Calculated properties

bare Co(0001), band of the bend of CH bonded to two C and two Co (mixed with the bend of NH bonded to C and two Co; bend of CH bonded to two C; the higher in wavenumber of 2 such; one mode per cell) at the reacting site after the step aniline → NHPh* + H* (aniline dissociates at a bond to H), 0.8 nm² cell
functional: DFT-PBEsol
remark: such values missed their lab check in r2SCAN+rVV10; the product may have lower forms
harmonic normal-mode frequency: 1210 cm^-1

a-Ga2O3, reaction Ga-O + HCl → Ga-Cl + H-O of one molecule with one Ga-O bond, mean over 3 typical bonds
functional: PBE0-D3(BJ) on r2SCAN+rVV10 geometries
remark: the same calculation in r2SCAN+rVV10 missed its lab check on reaction energies; a learned potential made the glass; the search is unsure in glasses with a metal; at some sites the attacked bond doesn't fully break; at some sites it includes a lasting rearrangement of the glass
energy of the product minus that of the free molecule plus the empty glass: 0.63 eV

amorphous SiO2 with 4.1 OH per nm², band of the antisymmetric deformation of CH3 bonded to N (2 modes per cell) at the reacting site after the step (O)2Hf(NEtMe)2* + H2O → (O)2Hf(NEtMe)(OH)* + HNEtMe (earlier: Hf(NEtMe)4 binds at O-H and loses NEtMe as HNEtMe, then the grafted group loses NEtMe as HNEtMe to another O-H), 1.5 nm² cell
functional: r2SCAN+rVV10
remark: not checked against measurements; one small patch, and a learned potential made the glass; the product may have lower forms
IR intensity per cell with the field normal to the surface: 3.1 km/mol

amorphous phase of In-Ga-Zn-O with 3:2:1 cation stoichiometry, O atom (bonded to 2 In and 2 Ga at 1.85 to 2.63 Å), defect-free, quenched sample 3
functional: r2SCAN with semicore states
remark: such values missed their lab check; a learned potential made the glass
¹⁷O C_Q: 3.92 MHz

reaction Ni(CH2CHCH2)2* → Ni(CH2CHCH2)* + CH2CHCH2* on the Ni/Si termination of NiSi(111) precovered by CH2CHCH2 at 1.7 per nm², 1.16 nm² cell
functional: RPBE//rev-vdW-DF2
remark: the layer rearranges into a higher form than its reference, and a lower one may exist
barrier height from the adsorbed reactant to the transition state: 0.12 eV
apparent activation energy relative to the gas-phase reactant: -0.27 eV

non-crystalline In-Ga oxide of metal composition In:Ga = 3:1, O atom (neighbours Ga at 1.83 Å (which has 5 O), Ga at 1.99 Å (6 O), In at 2.14 Å (5 O), In at 2.36 Å (5 O); 2.85 Å from the defect) at an O vacancy (charge 0; the missing O was bonded to 4 In; nearest metals In at 1.7 Å, In at 2.3 Å, In at 2.6 Å, In at 2.7 Å and Ga at 2.9 Å), 1 eV broadening, energy scale calibrated to ZnO's measured peak
functional: r2SCAN with a full core hole
remark: such values missed their lab check; a learned potential made the glass; it may ionize in a larger cell
O K-edge absorption onset at a cross section of 0.25 Mb: 532.19 eV
centre of gravity of the oxygen K-edge X-ray absorption spectrum over 528–548 eV: 538.74 eV
E_peak (O K-edge XAS, peak 1 of 3): 534.8 eV
absorption peak position E_peak at the O K edge (peak 2 of 3): 537.3 eV
O K-edge photoabsorption peak location (no. 3 of 3): 541.4 eV

dissociation of adsorbed CH3CH2I into adsorbed C2H5 and I on Cl-precovered Ru(0001) (5.9 Cl atoms per nm²), 1.02 nm² cell
functional: RPBE//rev-vdW-DF2
barrier height from the adsorbed reactant to the transition state: 1.30 eV
transition-state energy relative to the separately adsorbed products: 1.78 eV
difference in gas-referenced transition-state energy between the covered and clean surfaces (covered − clean): 1.43 eV

single Ag adatom at a densely packed step edge of Nb(110)
functional: transition-state theory on r2SCAN+rVV10 with PBEsol's prefactor
remark: this method missed its lab check on barriers; the program warned about an electronic state; the slab's magnetism may be an artefact
hop-over (roll-over) step-descent rate per path at 25 °C: 1100 s⁻¹
hop-over (roll-over) step-descent rate per path at 100 °C: 72000 s⁻¹
hop-over (roll-over) step-descent rate per path at 250 °C: 8.4e+06 s⁻¹
hop-over (roll-over) step-descent rate per path at 400 °C: 1.2e+08 s⁻¹